{"compound": "Bi₂WO₁₀Te₂", "space_group": "C2/c, #15", "method": "r2SCAN+rVV10", "energy above hull [meV/atom]": 0.0, "cohesive energy [eV/atom]": 4.73, "density [g/cm³]": 7.93, "formation energy with spin-orbit coupling [eV/atom]": -1.519}
{"compound": "Ga₄InSb₅", "space_group": "R3m, #160", "system": "300 K", "method": "r2SCAN+rVV10", "median free path (heat carriers) [nm]": 160, "median speed (heat carriers) [km/s]": 2.1, "median lifetime (heat carriers) [ps]": 84}
{"compound": "AlPS₄ (aluminum thiophosphate)", "space_group": "I222, #23", "method": "r2SCAN and r2SCAN+rVV10", "highest polar longitudinal frequency [cm-1]": 600}
{"compound": "Ba₂UO₁₀P₂", "space_group": "P1̄, #2", "method": "r2SCAN meta-GGA", "rms displacement at 298 K (P, a) [Å]": 0.088, "rms displacement at 298 K (P, b) [Å]": 0.093, "rms displacement at 298 K (P, c) [Å]": 0.089, "rms displacement at 298 K (O, a) [Å]": 0.114, "rms displacement at 298 K (O, b) [Å]": 0.120, "rms displacement at 298 K (O, c) [Å]": 0.119}